Computed values

ZB gallium monoarsenide, As<sub>Ga</sub>–Va<sub>Ga</sub> pair, charge 0, spin 1/2, about C1 symmetry, nucleus: As with 4 As at 2.48 Å, part of the defect, 4.67 Å from the atom with the most spin by HSE06 (remark: probably depends on the cell's size; rough, as it's sensitive to the k-mesh; the isotropic part lacks core polarization; in a test radical the isotropic part was over 25% off the all-electron value) → isotropic ⁷⁵As hyperfine coupling a -9.51 MHz, axial ⁷⁵As hyperfine coupling b (A∥ = a + 2b) 0.28 MHz